Computed values

crystal & symmetry & method & volume [Å³/atom] \\
\hline
TlBa$_2$Cu$_2$AmO$_7$ & Pmm2 & r2SCAN & 14.7 \\
NbAuGaAl & Pmmm & r2SCAN & 16.1 \\
CsTlAg$_2$Br$_4$ & I222 & r2SCAN+rVV10 & 33.5 \\
Rb$_2$TlSbF$_6$ & R3 & r2SCAN & 20.6 \\
Li$_4$Tb$_3$SbS$_8$ & R-3m & r2SCAN & 20.6 \\
Zr$_3$PoCl$_7$ & P1 & r2SCAN+rVV10 & 28.4 \\
Ca$_3$EuCl$_4$F$_4$ & P4mm & r2SCAN & 17.7 \\
MgCu3Zn2 & P63/mmc & r2SCAN & 13.6 \\
CdPuF$_5$ & C2/c & r2SCAN & 18.1 \\
Ca$_2$Pd$_3$As$_2$ & C2/m & r2SCAN & 19.2 \\
Pt$_2$Ag$_3$Au$_3$ & Pmmm & r2SCAN & 16.8 \\
Sr$_2$Ag$_7$Sn & P-4m2 & r2SCAN & 23.7 \\